Within PBEsol, a neutral Ru antisite on the Al site (Ru_Al) in ruthenium monoaluminide (RuAl) (R-3m) (+1% biaxial strain in the (111) plane, 32-atom supercell) is found to have a density of states within about 0.4 eV of the Fermi level of 0.827 states/eV per atom. Within WC, ordered W0.5Mo0.5Al5 (P312) is found to have a density of states within about 0.4 eV of the Fermi level of 0.194 states/eV per atom. A neutral missing W atom (Va_W) in N2VW (P63/mmc) (32 atoms per supercell) was studied in PBE, where its density of states within about 0.4 eV of the Fermi level equals 0.259 states/eV per atom. ordered Sn0.25Si1.25Ge0.5C (P3m1) was studied in LDA, where its density of states within about 0.4 eV of the Fermi level equals 0.147 states/eV per atom. Substitutional Ta on the Mo site (Ta_Mo) (next to 6 Mo and 2 Ti) in Mo5Ti2 (Fmmm) (20% Ta substitution) was studied in PBE, where its density of states within about 0.4 eV of the Fermi level equals 0.947 states/eV per atom. Within LDA, substitutional S on the N site (S_N) in titanium(III) nitride (TiN) (sublattice concentration 1/16) is found to have a density of states within about 0.4 eV of the Fermi level of 0.427 states/eV per atom. Substitutional In on the Zn site (In_Zn) in CuO2Zn (R3m) (25% In substitution) was studied in BLYP, where its density of states within about 0.4 eV of the Fermi level equals 0.480 states/eV per atom. Within PBEsol, MgY2 (R32) is found to have a density of states within about 0.4 eV of the Fermi level of 1.294 states/eV per atom. Within r²SCAN, CHfN2Nb2 (C2/m) is found to have a density of states within about 0.4 eV of the Fermi level of 0.353 states/eV per atom. Within PBEsol, a neutral missing Pt atom (v_Pt) in ordered PtPdGe0.5Si0.5 (Pmmm) (24 atoms per supercell) is found to have a density of states within about 0.4 eV of the Fermi level of 0.333 states/eV per atom. Within PBE, a neutral S vacancy in HfSSe (P-6m2) (24-atom cell) is found to have a density of states within about 0.4 eV of the Fermi level of 0.149 states/eV per atom. Substitutional Co on the Cu site (Co_Cu) in CuNiZn2 (Pmmm) (biaxial ε∥ = -2.4% on (010) ≡ {001}_tet, 25% Co) was studied in PBEsol (remark: doubtful: the average over energy may be far from the value at the Fermi level itself, and can even change the other way), where its density of states within about 0.4 eV of the Fermi level equals 0.426 states/eV per atom. A neutral missing Zn atom (v_Zn) (next to 3 Pd and 9 Zn) in PdZn3 (P-6m2) (36 atoms per supercell) was studied in LDA, where its density of states within about 0.4 eV of the Fermi level equals 0.362 states/eV per atom. Within r²SCAN, a neutral Bi vacancy in Au2Bi (Fd-3m) (24-atom cell) is found to have a density of states within about 0.4 eV of the Fermi level of 0.316 states/eV per atom. Substitutional Sb on the Se site (Sb_Se) (site 3 of 3) in NbSe3TeW (P3m1) (sublattice concentration 1/12) was studied in r2SCAN+rVV10 (remark: doubtful: the average over energy may be far from the value at the Fermi level itself, and can even change the other way), where its density of states within about 0.4 eV of the Fermi level equals 0.549 states/eV per atom. Within PBE+D3(BJ), rock-salt zinc telluride (Fm-3m) is found to have a density of states within about 0.4 eV of the Fermi level of 0.414 states/eV per atom. Substitutional Si on the In site (Si_In) in BInP2 (P3m1) (25% Si substitution) was studied in PBE (remark: doubtful), where its density of states within about 0.4 eV of the Fermi level equals 0.204 states/eV per atom. A neutral missing Bi atom (v_Bi) in half-Heusler BiCuMg (24 atoms per supercell) was studied in PBE+D3, where its density of states within about 0.4 eV of the Fermi level equals 0.302 states/eV per atom. A neutral missing C atom (v_C) (site 3 of 3) in CGeSi2 (Pmm2) (32 atoms per supercell) was studied in PBEsol, where its density of states within about 0.4 eV of the Fermi level equals 0.189 states/eV per atom. Ni2Al3In3 (P2/m) was studied in PBE, where its density of states within about 0.4 eV of the Fermi level equals 0.400 states/eV per atom. Hf2Ti3N5 (I4/mmm) was studied in PBE, where its density of states within about 0.4 eV of the Fermi level equals 0.378 states/eV per atom. Within PBEsol, a neutral B interstitial in GaAl4 (P-1) (35-atom cell) is found to have a density of states within about 0.4 eV of the Fermi level of 0.386 states/eV per atom. Within PBE, AgAl2Ni (P2/m) is found to have a density of states within about 0.4 eV of the Fermi level of 0.403 states/eV per atom and an energy of mixing from AlAg and AlNi in the R-3m structure of 72.01 meV/atom. Within r²SCAN, CGe3 (R3m) is found to have a density of states within about 0.4 eV of the Fermi level of 0.109 states/eV per atom. Within r²SCAN, Li2N8Pd3S (R-3m) is found to have a density of states within about 0.4 eV of the Fermi level of 0.554 states/eV per atom. Within PBEsol, substitutional O on the N site (O_N) (next to 3 Hf and 3 Nb) in CrHfN3Nb (P3m1) (sublattice concentration 1/12) (remark: doubtful: the cells may differ in a second way, such as a distortion that only some of them made, so their differences needn't come from the stated change) is found to have a density of states within about 0.4 eV of the Fermi level of 0.372 states/eV per atom, a spin polarisation near the Fermi level of -4.73 %, a net spin moment of the cell of 8.81 μB and a largest spin moment on one atom of 2.384 μB. NiAs-type nickel bismuthide (P63/mmc) was studied in PBE, where its density of states within about 0.4 eV of the Fermi level equals 0.700 states/eV per atom. Within LDA, a neutral B interstitial defect (B_i) in N3Ti2Zr (P-3m1) (24 atoms per supercell) is found to have a density of states within about 0.4 eV of the Fermi level of 0.373 states/eV per atom. TaAlCSi (R3m) was studied in PBEsol, where its density of states within about 0.4 eV of the Fermi level equals 0.274 states/eV per atom. Within LDA, a 2D form of S4SnV (remark: doubtful: the average over energy may be far from the value at the Fermi level itself, and can even change the other way) is found to have a density of states within about 0.4 eV of the Fermi level of 0.532 states/eV per atom. Within r²SCAN, CsCl-type CoTi is found to have a density of states within about 0.4 eV of the Fermi level of 0.622 states/eV per atom, a spin polarisation near the Fermi level of 64.43 % and a largest spin moment on one atom of 1.401 μB. Within PBE, a neutral Al-on-Cu antisite in CoCuAl4 (P4/mmm) (24-atom cell) is found to have a density of states within about 0.4 eV of the Fermi level of 0.443 states/eV per atom.